Calculated properties

PbMn2O6 (space group P-31m, trigonal); r2SCAN+U; theoretical density: 7.10 g/cm^3; formation energy ΔE_cp relative to the most competing phases: -30 meV per atom
Y3Pd2 (space group R-3, rhombohedral); DFT-r2SCAN; net spin moment: 0.00 μ_B/atom
Li3Sc3Ni2Sn3 (space group Imm2, orthorhombic); DFT-r2SCAN; heat of formation: -0.53 eV/atom
Cs2AgBSe4 (space group Pc, monoclinic); r2SCAN+rVV10; heat of formation: -0.70 eV/atom